Simulation summary

With PBEsol, we obtain for NbAgSi2 [P4/nmm] an elastic modulus C33 of 239.8 GPa, an elastic modulus C44 of 84.46 GPa, a νH of 0.275, a longitudinal sound velocity vl (polycrystalline) of 6.293 km/s, a transverse wave speed cT in a polycrystalline solid of 3.506 km/s and an elastic-constant Debye temperature TD of 468.6 K.
Calculations on Ti5SSe9 [#156] (in the unit cell of Hf5SSe9) with r²SCAN+D3(BJ) yield an elastic modulus C33 of 10.13 GPa, an elastic modulus C44 of 7.76 GPa and a νH of 0.094.
Calculations on Hf4MoGa [#124] with r2SCAN yield an elastic modulus C33 of 181.7 GPa, an elastic modulus C44 of 60.49 GPa, a νH of 0.341, a longitudinal sound velocity vl (polycrystalline) of 3.942 km/s, a transverse wave speed cT in a polycrystalline solid of 1.935 km/s and an elastic-constant Debye temperature TD of 238.5 K.
Calculations on NaTaO2 [#160] with PBEsol yield an elastic modulus C33 of 279.1 GPa, an elastic modulus C44 of 59.85 GPa, a νH of 0.239, a longitudinal sound velocity vl (polycrystalline) of 5.771 km/s, a transverse wave speed cT in a polycrystalline solid of 3.379 km/s and an elastic-constant Debye temperature TD of 502.7 K.
Calculations on HfRuIn5 [#123] with PBEsol yield an elastic modulus C33 of 144.1 GPa, an elastic modulus C44 of 42.17 GPa, a νH of 0.333, a longitudinal sound velocity vl (polycrystalline) of 3.925 km/s, a transverse wave speed cT in a polycrystalline solid of 1.966 km/s and an elastic-constant Debye temperature TD of 237.7 K.
With PBEsol, we obtain for LaCoAs [#109] an elastic modulus C33 of 180.5 GPa, an elastic modulus C44 of 36.09 GPa, a νH of 0.339, a longitudinal sound velocity vl (polycrystalline) of 4.660 km/s, a transverse wave speed cT in a polycrystalline solid of 2.299 km/s and an elastic-constant Debye temperature TD of 284.9 K.
With HSE06, we obtain for TiNi6Pb [P4/mmm] (on the lattice of TiNi6Ge) an elastic modulus C33 of 387.0 GPa, an elastic modulus C44 of 146.4 GPa, a νH of 0.317, a longitudinal sound velocity vl (polycrystalline) of 6.267 km/s, a transverse wave speed cT in a polycrystalline solid of 3.241 km/s and an elastic-constant Debye temperature TD of 483.5 K.
With r2SCAN, we obtain for Hf5Ga4 [P63/mcm] (on the lattice of Hf5Al4) an elastic modulus C33 of 181.5 GPa, an elastic modulus C44 of 19.94 GPa, a νH of 0.351, a longitudinal sound velocity vl (polycrystalline) of 3.810 km/s, a transverse wave speed cT in a polycrystalline solid of 1.825 km/s and an elastic-constant Debye temperature TD of 228.6 K.
Calculations on FeAlGe [#129] with vdW-DF3-opt1 yield an elastic modulus C33 of 286.8 GPa, an elastic modulus C44 of 67.88 GPa, a νH of 0.259, a longitudinal sound velocity vl (polycrystalline) of 6.351 km/s, a transverse wave speed cT in a polycrystalline solid of 3.622 km/s and an elastic-constant Debye temperature TD of 496.7 K.
With PBEsol, we obtain for AgCo3Al4 [#123] an elastic modulus C33 of 171.7 GPa, an elastic modulus C44 of 97.48 GPa, a νH of 0.296, a longitudinal sound velocity vl (polycrystalline) of 6.277 km/s, a transverse wave speed cT in a polycrystalline solid of 3.380 km/s and an elastic-constant Debye temperature TD of 485.1 K.
With r2SCAN, we obtain for MgCdC2O6 [#148] (in the unit cell of MgFeC2O6) an elastic modulus C33 of 176.7 GPa, an elastic modulus C44 of 61.58 GPa, a νH of 0.338, a longitudinal sound velocity vl (polycrystalline) of 7.543 km/s, a transverse wave speed cT in a polycrystalline solid of 3.735 km/s and an elastic-constant Debye temperature TD of 591.1 K.
With PBEsol, we obtain for KZnCoH6 [#149] (in the unit cell of RbZnCoH6) an elastic modulus C33 of 45.11 GPa, an elastic modulus C44 of 5.66 GPa, a νH of 0.302, a longitudinal sound velocity vl (polycrystalline) of 4.298 km/s, a transverse wave speed cT in a polycrystalline solid of 2.290 km/s and an elastic-constant Debye temperature TD of 341.5 K.